Simulation summary

[rev-vdW-DF2] SiH2CH3 adsorbed on Ru/Si-terminated CsCl-type RuSi(110) precovered with 16.5 Ru per nm², slab area 0.97 × 10⁻¹⁴ cm² per cell (remark: this method missed its lab check on clean surfaces; the program warned about an electronic state): formation energy taking CH4(g), SiH4(g) and H2(g) as reference states = -2.05 eV, adsorption energy relative to that on the clean surface (positive = destabilized) = -0.89 eV
[RPBE on rescaled rev-vdW-DF2 geometries] outward hopping of atomic B at the Ru(10-10) facet, 1.4 B nm⁻², initial state: lowest-energy site 2.15–4.3 Å deep, final state: lowest-energy site ≤ 2.15 Å deep (remark: not checked against measurements): overall barrier height excluding zero-point energy = 1.85 eV
[one-shot HSE06 on r2SCAN+rVV10 orbitals and geometries] t-ZrO2 (001) slab in vacuum (P42/nmc, 6 cation layers), NH3 adsorbed on both surfaces at 1 per 26 Å² each, indexed to lattice parameters 3.6, 3.6 and 5.2 Å (remark: not checked against measurements; the film left that phase as it relaxed, and what it became depends on the search; the bare film is only metastable): average adsorption energy E_ads per NH3 molecule, referenced to the clean slab (negative if favourable) = -1.275 eV
[rev-vdW-DF2//r2SCAN+rVV10] initially bare rutile TiO2(110), after replacing 0.9 O per nm² by S, reaction O(surface) + 1/2 S2(g) → S(surface) + 1/2 O2(g), periodic surface cell, 1.15 nm² in area (remark: not checked against measurements; sensitive to the slab's thickness): mean differential reaction energy over the range from zero to this coverage = 2.33 eV
[HSE06-D3(BJ)//r2SCAN+rVV10] α-cristobalite SiO2(101) at a hydroxyl coverage of 4.9 nm⁻² (one OH per silanol Si), reaction O-SiH(OH)2* + H2O → O-Si(OH)3* + H2 (co-reactant's ligand exchange; following O-H* + SiH(NMe2)3 → O-SiH(NMe2)2* + HNMe2 and then O-SiH(NMe2)2* + H2O → O-SiH(NMe2)(OH)* + HNMe2 and then O-SiH(NMe2)(OH)* + H2O → O-SiH(OH)2* + HNMe2; the grafted Si is bonded to one O of the surface), simulation box cross-sectional area: 1.63 nm2: calculated gap between the highest occupied and lowest unoccupied levels of the unreacted thin slab (surface states included) = 7.79 eV, pre-reaction HOMO level of the slab relative to E_vac = -9.10 eV, lowest unoccupied energy level of the starting slab with respect to vacuum = -1.31 eV, calculated transition-state bandgap of the thin slab with surface states included = 6.38 eV, calculated thin-slab band gap with surface states for the product surface after any gaseous product has desorbed = 7.54 eV, slab HOMO energy vs. vacuum after reaction (any gas-phase product removed) = -8.84 eV
[r2SCAN+rVV10] GaN(10-10), with one NH2 on each top Ga and one H on each top N, reaction NH2* + HCOOH → O2CH* + NH3 (surface group's replacement), 0.99 nm² cell: pre-reaction HOMO level of the slab relative to E_vac = -5.08 eV, lowest unoccupied energy level of the starting slab with respect to vacuum = -2.52 eV, slab HOMO energy vs. vacuum after reaction (any gas-phase product removed) = -5.48 eV, post-reaction slab LUMO (vs. vacuum, any volatile product removed) = -2.90 eV
[RPBE at r2SCAN's lattice] monoclinic hafnia, Sn incorporated on the Hf sublattice adjacent to N incorporated on the O sublattice, charge +2, at a 3-fold site of O, C1 symmetry, local vibrational mode: the only one, mainly a stretch of O-N (remark: its lab check passed, but had no case like this): ν_harm = 956 1/cm
[RPBE//r2SCAN+rVV10] otherwise pristine GaP(110) surface, reaction AsH2C(CH3)3(g) + CH3* → AsHC(CH3)3* + CH4(g) (exchange with a surface group; the molecule's H atom bonds to the surface group's C atom, and the rest of the molecule stays on the surface) at a surface Ga atom, an adjacent phosphorus terminated by hydrogen, lateral cell area 1.25 nm² (remark: not checked against measurements): pre-reaction adsorption energy (negative = energetically favorable) = -0.10 eV, E_rxn (non-interacting reactants to non-interacting products) = -0.29 eV, ΔE (separated reactants → adsorbed products, before desorption) = -0.12 eV, desorption energy of the gas-phase product = -0.17 eV
[LAK on r2SCAN geometries] amorphous In-Ga-Zn-O (In:Ga:Zn = 5:1:6), O atom (bonded to 2 In and 1 Zn; 2.87 Å from the defect) at an O vacancy holding one H (charge +1; as H on metal; the missing O was bonded to 2 In and 1 Ga; nearest metals Ga at 1.8 Å, In at 2.5 Å, In at 2.5 Å, Zn at 3.2 Å and In at 3.6 Å) (remark: such values missed their lab check; a learned potential made the glass): electric quadrupole coupling constant C_Q of the O-17 nucleus = 4.36 MHz
[HISS] missing O atom near the interface of amorphous ZrO2 with amorphous SiO2, distance to interface 2 = 0.6 Å, in a-ZrO2, nearest neighbors 1 × Si, 2 × Zr (remark: one site in one model; the glass itself may hold the carrier; the defect moves or rebonds away from this site; includes a wider rearrangement of the stack; a lower structure may be missing; the same calculation in HSE06 missed its lab check): (+2/0) charge transition level above the a-ZrO2 VBM = 5.00 eV
[DFT (PBEsol)] Cu (copper) in Fm-3m, cubic, Pt solute atom at the (100) surface, surface: vicinal (9 -1 1), unreconstructed, step direction: [011], terrace width: 11.4 Å, coverage: 1 Pt per 7.6 Å of step, site: step-attached adatom: vertical position with respect to the bulk-terminated step edge (positive upward) = -0.08 angstrom, lateral distance from the unrelaxed step edge (positive towards the lower terrace) = 2.46 angstrom, d_min(Pt-Cu) = 2.46 angstrom
[r2SCAN meta-GGA] Ta4N5 (tantalum nitride) in I4/m, tetragonal, diffusion of interstitial Hf: net Bader charge of the Hf atom in the transition state = 2.21 e, m_Hf at the TS = 0 μB, relaxation volume ΔV_rel at the transition state = 20.0 Å3, d_min(Hf-N) at the TS = 2.09 angstrom